Formula & Symmetry & Case & Functional & Remark & Result \\
\hline
ZnInGaO4 & R3m & interstitial Si, ordered model, charge +4, no free-carrier scattering, 1e20 defects/cm³ & r2SCAN + T-matrix and Boltzmann transport & this method missed its lab check on dopants that give free carriers; the defect's scattering is probably a little low; the real, disordered material conducts heat much less well; rough, as an atom is too loosely held to be harmonic; its structure depends on the supercell's size & mean phonon-defect scattering rate at 0.5 THz (force-constant perturbation only) 3.5 ns⁻¹; mean phonon-defect scattering rate at 1 THz (force-constant perturbation only) 78 ns⁻¹; mean phonon-defect scattering rate at 1.5 THz (force-constant perturbation only) 130 ns⁻¹; mean phonon-defect scattering rate at 2 THz (force-constant perturbation only) 260 ns⁻¹; mean phonon-defect scattering rate at 3 THz (force-constant perturbation only) 130 ns⁻¹; mean phonon-defect scattering rate at 4 THz (force-constant perturbation only) 180 ns⁻¹ \\
zinc-blende InAs & F-43m & Au on In's site, neutral, 2 unpaired electrons, 1e20 defects/cm³ & HSE06 (partly with r2SCAN force constants) + T-matrix and Boltzmann transport & the same calculation in r2SCAN missed its lab check; leaves out scattering by the defect's spin or reorientation; from a small supercell, whose images affect the defect strongly & mean phonon-defect scattering rate at 0.5 THz (force-constant perturbation only) 2.0 ns⁻¹; mean phonon-defect scattering rate at 1 THz (force-constant perturbation only) 170 ns⁻¹; mean phonon-defect scattering rate at 1.5 THz (force-constant perturbation only) 57 ns⁻¹; mean phonon-defect scattering rate at 2 THz (force-constant perturbation only) 60 ns⁻¹ \\
monoclinic gallium oxide & - & barium-on-gallium substitution (Ba$_{\mathrm{Ga}}$), q = -1 defects at 1x10^20 cm^-3 on fourfold (tetrahedral) Ga sites, ignoring scattering from mobile carriers & PBEsol (partly with r2SCAN force constants) + T-matrix and Boltzmann transport & the same calculation in r2SCAN missed its lab check on dopants that give free carriers; the defect's scattering is probably a little low & mean phonon-defect scattering rate at 1.5 THz (force-constant perturbation only) 39 ns⁻¹; mean phonon-defect scattering rate at 2 THz (force-constant perturbation only) 230 ns⁻¹; mean phonon-defect scattering rate at 3 THz (force-constant perturbation only) 140 ns⁻¹; mean phonon-defect scattering rate at 4 THz (force-constant perturbation only) 130 ns⁻¹; mean phonon-defect scattering rate at 6 THz (force-constant perturbation only) 120 ns⁻¹ \\
B4 zinc oxide & - & barium-on-zinc substitution (Ba$_{\mathrm{Zn}}$), electrically neutral, 1x10^20 defects/cc & HSE06 (partly with r2SCAN force constants) + T-matrix and Boltzmann transport & the same calculation in r2SCAN missed its lab check & mean phonon-defect scattering rate at 1.5 THz (force-constant perturbation only) 18 ns⁻¹; mean phonon-defect scattering rate at 2 THz (force-constant perturbation only) 130 ns⁻¹; mean phonon-defect scattering rate at 3 THz (force-constant perturbation only) 59 ns⁻¹; mean phonon-defect scattering rate at 4 THz (force-constant perturbation only) 45 ns⁻¹ \\